{"formula": "In4Al2N5P", "sg": "Cm", "case": "Zn substituting for Al (site 2 of 2), 1 in 4", "xc": "PET-OMAD-S (machine-learned potential)", "ΔE_sub [eV]": 2.23}
{"formula": "PdSi", "sg": "P213", "case": "Sn substituting for Si, 1 in 16", "xc": "PBEsol", "remark": "doubtful: it includes the strain energy of another functional's geometry", "ΔE_sub [eV]": 0.35}
{"formula": "hafnium tin oxide (HfSnO4)", "sg": "P-421m, tetragonal", "case": "Er_Hf center, site fraction 1/4", "xc": "PET-OMat-S (machine-learned potential)", "ΔE_sub [eV]": 2.60}
{"formula": "ZrSiS", "sg": "P4/nmm", "case": "Se substituting for S, 1 in 8", "xc": "PBE", "ΔE_sub [eV]": 0.52}